First-principles data

A defect pair of a Te dopant on an As site and a Si dopant on an Al site in aluminium arsenide (charge 0, atom: Te with 3 Al at 2.63 to 2.64 Å, part of the defect) was studied in HSE06 ΔSCF on r²SCAN geometries (remark: such values missed their lab check, which had only other elements; one k-point can split like atoms by about 0.3 eV), where its Te 3d XPS chemical shift vs. Te on the As site (q = +1) equals -0.93 eV.
Within PBEsol ΔSCF on r²SCAN geometries, a defect pair of a Te dopant on a Sb site and Ga on the Sb site in gallium(III) antimonide (charge -1, atom: Te with 4 Ga at 2.73 to 2.85 Å, part of the defect) (remark: such values missed their lab check, which had only other elements; one k-point can split like atoms by about 0.3 eV; less sure, as charge may have moved towards the hole) is found to have a Te 3d XPS chemical shift vs. Te on the Sb site (q = +1) of -0.44 eV.
Se on Si's site next to Te on Si's site in diamond cubic Si (Fd-3m) (charge +2, atom: Te with 3 Si at 2.58 Å, part of the defect) was studied in HSE06 ΔSCF on r²SCAN geometries (remark: such values missed their lab check, which had only other elements; one k-point can split like atoms by about 0.3 eV), where its Te 3d XPS chemical shift vs. Te on the Si site (q = +2) equals -0.79 eV.
Within r²SCAN ΔSCF, a Hf dopant on a Cd site in cadmium(II) telluride (charge +2, atom: Te with 1 Hf at 2.75 Å and 3 Cd at 2.98 to 2.99 Å, 2.8 Å from the defect) (remark: such values missed their lab check, which had only other elements) is found to have a ΔBE(Te 3d) vs. defect-free bulk of 0.82 eV, an initial-state component of the tellurium 3d XPS chemical shift, referenced to the defect-free host of 0.75 eV and a final-state term of the Te 3d CLS (referenced to the defect-free bulk) of 0.07 eV.